Computed values

Task: estimate the hybrid DFT (HSE06) result for Ag2ZnSiSe2S2 [C2].
Answer: calculated E_g^dir 2.481 eV

In the lab, CdIn2Te4 (I-4) shows a smallest direct gap of 1.25 eV.
Q: What does DFT (PBEsol) give for CdIn2Te4 [I4/m]?
A: The calculated E_g^dir is 0.392 eV.

Q: What does vdW-DF-C09 give for Rb2LiBi [Cmcm]?
A: The lowest optical phonon frequency at Γ (imaginary shown as negative) is 41.20 1/cm.

Task: estimate the PET-MAD-S 1.6 (machine-learned potential) result for Sr3AsIBr2 [P4/mmm].
Answer: average volume per atom 36.6 Å³/atom